Calculated properties

Q: What does r2SCAN+rVV10 give for one CH4 molecule in amorphous SiCN:H dielectric whose H atomic fraction is 21% (represented by Si₄₆N₃₂C₂₆H₂₈) (at one cell's lowest site, centred 2.19 Å from the nearest atom of the undisturbed glass, closest contact H to H 2.01 Å, at rest) (remark: the glass is a bond-switching model; for the intact gas, which may also react with the glass)?
A: The 13th highest harmonic vibrational wavenumber of the guest in the rigid glass is 160 1/cm, the 14th highest harmonic vibrational wavenumber of the guest in the rigid glass is 90 1/cm and the 15th highest harmonic vibrational wavenumber of the guest in the rigid glass is 70 1/cm.

Q: What does PBE0-D3(BJ) give for the gas-phase reaction [BMe3]2 → 2 BMe3 (remark: not checked against measurements; the dimer is a loose pair)?
A: The ΔH_298K of dissociation is 7.8 kJ/mol and the reaction entropy at 298 K and 1 bar is 135 J/(mol K).

Q: What does RPBE//rev-vdW-DF2 give for SiH₂Cl adsorbed on the Co/Si termination of CoSi(100) (remark: the same calculation in rev-vdW-DF2 missed its lab check)?
A: The ΔE_form with SiH₄, HCl and H₂ gases as the energy reference is -1.39 eV.

Q: What does HSE06 on r2SCAN+rVV10 geometries give for polar orthorhombic (Pca21) ZrO2 with Si on 6.25% of the cation sites ((111) film at 0% biaxial strain, one quasi-random Zr30Si2O64 cell, uniform polarization reversal with the polar and spacer layers swapping roles) (remark: not checked against measurements)?
A: The polarisation switching barrier is 15.2 meV per formula unit.